First-principles data

Task: estimate the bond-order (force field) result for ordered CdSe₀.₅Te₀.₅ in P3m1, trigonal (-1.5% biaxial strain in the (0001) plane) (remark: without LO-TO splitting).
Answer: highest zone-center phonon 219 cm-1

Task: estimate the MACE-MPA-0 (machine-learned potential) result for Bi₂CuNi₅ in Amm2, orthorhombic (remark: without LO-TO splitting).
Answer: highest zone-center phonon 213 cm-1

Q: What does MACE-MPA-0+D3(BJ) (machine-learned potential) give for GeC₂O₆ in C2, monoclinic (remark: without LO-TO splitting)?
A: The highest zone-center phonon is 1075 cm-1.

Task: estimate the PET-OMAD-S (machine-learned potential) result for a 2D sheet of TaTe₂ (remark: without LO-TO splitting).
Answer: highest zone-center phonon 218 cm-1